Task: estimate the PBEsol result for Mo₂VNb₅ in C2, No. 5.
Answer: mean distance from V to its 8 nearest neighbours 2.764 Å and mean distance from Nb to its 8 nearest neighbours 2.787 Å